Computed values

## Cu(cyclo[CH2CH2CHCHCH2CHCHCH]) adsorbed on Al/Cu-terminated θ-CuAl2(101)
RPBE//rev-vdW-DF2 results
remark: the same calculation in rev-vdW-DF2 missed its lab check
formation energy relative to Cu(s), CH₄(g) and H₂(g): 9.96 eV

## Ir(CH₂CHCH) adsorbate on Ir(100)
r2SCAN+rVV10//rev-vdW-DF2 results
remark: the same calculation in rev-vdW-DF2 missed its lab check
formation energy relative to Ir(s), CH₄(g) and H₂(g): 2.61 eV

## CHCHNH₂–NiSi(010) adsorption system (nickel/silicon surface termination, Miller indices in the b < a < c setting)
rev-vdW-DF2 results
remark: this method missed its lab check
formation energy relative to CH₄(g), NH₃(g) and H₂(g): 1.44 eV

## SiH₃SiH₂(ads) on (Co,Si)-terminated CoSi(100) with Cl preadsorbed at 8.5 nm⁻², supercell area of 1.17 nm²
optB88-vdW//rev-vdW-DF2 results
remark: the same calculation in rev-vdW-DF2 missed its lab check on clean surfaces; the surface itself rearranges; the layer rearranges into a higher form than its reference, and a lower one may exist
ΔE_form (ref. SiH₄(g) and H₂(g)): 0.99 eV
change in adsorption energy relative to the clean surface (positive = weaker binding): 3.11 eV

## Al(CH₃)₂ on Al/Sc-terminated Al₃Sc(111) with 4.3 preadsorbed N(CH₃)₂ per nm², supercell area of 1.16 nm²
rev-vdW-DF2 results
remark: this method missed its lab check on clean surfaces
formation energy relative to Al(s), CH₄(g) and H₂(g): 0.39 eV
change in adsorption energy relative to the clean surface (positive = weaker binding): 0.10 eV

## COOH adsorbate on the Si/Ti-terminated Ti₅Si₃(0001) facet
RPBE//rev-vdW-DF2 results
remark: the same calculation in rev-vdW-DF2 missed its lab check; the program warned about an electronic state
formation energy relative to H₂O(g), CH₄(g) and H₂(g): 1.18 eV

## Al(C₂H₅)₃F adsorbed on Al-terminated D023-ZrAl₃(110)
RPBE//rev-vdW-DF2 results
remark: the same calculation in rev-vdW-DF2 missed its lab check
ΔE_form (ref. Al(s), CH₄(g), HF(g), H₂(g)): 2.98 eV

## Al₃Ni₂ (#164), neutral Ni vacancy (V_{Ni})
r2SCAN meta-GGA results
remark: not checked against measurements
defect formation energy with the Ni chemical potential set to bulk Ni: 2.10 eV